{"compound": "monoclinic Mn₂Fe₂PdPt", "space_group": "P2/m, No. 10", "system": "at the lattice parameters of Mn₂Fe₂PdNi", "method": "r2SCAN meta-GGA", "average nearest-neighbour interatomic distance [Å]": 2.565, "mean Pt-site bond distance (CN = 12) [Å]": 2.667}
{"compound": "orthorhombic NiAs₂", "space_group": "Pnnm, No. 58", "system": "at the lattice parameters of NiP₂", "method": "r2SCAN meta-GGA", "average nearest-neighbour interatomic distance [Å]": 2.206, "mean As-site bond distance (CN = 4) [Å]": 2.266}
{"compound": "orthorhombic In₄Ga₂P₃As₃", "space_group": "Pmm2, No. 25", "system": "at the lattice parameters of In₄Ga₂P₃Sb₃", "method": "r2SCAN meta-GGA", "average nearest-neighbour interatomic distance [Å]": 2.609, "mean As-site bond distance (CN = 4) [Å]": 2.667}
{"compound": "tetragonal Be₂Cd₂STe₃", "space_group": "P4̄m2, No. 115", "system": "at the lattice parameters of Be₂Zn₂STe₃", "method": "r2SCAN meta-GGA", "average nearest-neighbour interatomic distance [Å]": 2.429, "mean Cd-site bond distance (CN = 4) [Å]": 2.680}
{"compound": "trigonal ScHf₃O₂S₂", "space_group": "P3m1, No. 156", "system": "at the lattice parameters of ScHf₃C₂S₂", "method": "r2SCAN meta-GGA", "average nearest-neighbour interatomic distance [Å]": 2.379, "mean O-site bond distance (CN = 6) [Å]": 2.314}
{"compound": "tetragonal CaAl₂Te₄", "space_group": "I422, No. 97", "system": "at the lattice parameters of SrAl₂Te₄", "method": "r2SCAN meta-GGA", "average nearest-neighbour interatomic distance [Å]": 2.769, "mean Ca-site bond distance (CN = 8) [Å]": 3.539}
{"compound": "orthorhombic Ga₃NP₂", "space_group": "Imm2, No. 44", "system": "at the lattice parameters of Al₃NP₂", "method": "r2SCAN meta-GGA", "average nearest-neighbour interatomic distance [Å]": 2.086, "average first-shell bond length around the Ga site [Å]": 2.007}
{"compound": "Pd2Cu2Zn", "space_group": "I4/mmm", "system": "on the lattice of Pd2Au2Zn", "method": "r2SCAN meta-GGA", "average nearest-neighbour interatomic distance [Å]": 2.720, "mean Cu-site bond distance (CN = 12) [Å]": 2.794}
{"compound": "Pb2Sn2Se2STe", "space_group": "Cm", "system": "+2% biaxial strain in the (001) plane", "method": "HSE06 hybrid DFT", "remark": "doubtful: the cells may differ in a second way, such as a distortion that only some of them made, so their differences needn't come from the stated change", "average nearest-neighbour interatomic distance [Å]": 2.898}
{"compound": "rhombohedral La₃FeBi", "space_group": "R3m, No. 160", "method": "DFT (PBEsol)", "remark": "doubtful", "average nearest-neighbour interatomic distance [Å]": 2.705}
{"compound": "CuAgZnSiSTe3", "space_group": "P1", "system": "+1.6% biaxial strain in the (001) plane, other dimensions held", "method": "HSE06 hybrid DFT", "average nearest-neighbour interatomic distance [Å]": 2.428, "d_min(Ag–first shell) [Å]": 2.565, "maximum first-shell Ag–neighbour separation r_max [Å]": 2.798}
{"compound": "tetragonal TaAlC₂", "space_group": "P4/mmm, No. 123", "system": "at the lattice parameters of HfAlC₂", "method": "DFT (PBEsol)", "average nearest-neighbour interatomic distance [Å]": 2.218, "mean Ta-site bond distance (CN = 6) [Å]": 2.240}